* rhombohedral Ba2AuO2Cl (space group R-3m, rhombohedral): DFT-PBEsol static permittivity 9.2
* orthorhombic Ge2N2O (space group Cmc21, orthorhombic), uniaxially strained by +2% along [010]: DFT-PBEsol static permittivity 7.7
* BaSrSn2N4 (space group I-4), +0.5% uniaxial strain along [110]: DFT-PBEsol (remark: doubtful) static permittivity 17.2
* tetragonal MgScNO (space group P4/mmm, tetragonal): r²SCAN+D3(BJ)-ATM (remark: doubtful) static permittivity 26.9
* triclinic LaSeO3F (space group P-1, triclinic): DFT-r2SCAN static permittivity 8.7
* trigonal Zn3Zr2TiN6 (space group P31m, trigonal): r²SCAN+D3(BJ)-ATM static permittivity 52.6
* rhombohedral Ag6As2O6SeS (space group R3, rhombohedral): DFT-r2SCAN (remark: doubtful) static permittivity 11.5
* wurtzite boron phosphide, under uniaxial strain of -3.6% in the [0001] direction, other dimensions fixed: DFT-PBEsol static permittivity 9.5; vs lab value: unstrained BP (phase not stated): static permittivity = 11 (zero frequency)